DFT results

## amorphous InGaZnO4, In atom (bonded to 6 O; to 5 O without the defect; 2.95 Å from the defect) at interstitial H (charge -1; as a hydroxyl; nearest metals Zn at 2.5 Å, Zn at 2.5 Å, Ga at 2.7 Å, In at 2.9 Å and Ga at 3.0 Å)
DFT (r2SCAN) results
remark: not checked against measurements; a learned potential made the glass; it may ionize in a larger cell; metals trap two of the electrons, and in HSE06 such forms are almost never as stable as charge +1; without the cell's charged background, about 0.2 eV higher per unit of positive charge; with the core hole its sign may differ
initial-state In 1s binding-energy shift (relative to its element's mean in the defect-free film): 0.13 eV
initial-state In 1s binding-energy shift (relative to the same atom without the defect): -0.21 eV

## α-cristobalite SiO2(101) with 4.9 single silanols per nm², etch step H(g) → H (on its neighbour O), with none of the surface's bonds parted (the first reaction of H• near the Si-O back bond of (*O)2(*S)SiF; S in place of one of the site's O neighbours), 1.63 nm² cell
HSE06-D3(BJ)//r²SCAN+rVV10 results
remark: this method missed its lab check on barriers; another bond may react more easily; semilocal DFT tends to lower or remove radicals' barriers
activation barrier (from the adsorbed state): 1.63 eV
transition-state energy (relative to the separated reactants): 1.60 eV
reverse barrier: 0.78 eV
overall barrier (largest rise from any state to a later one): 1.63 eV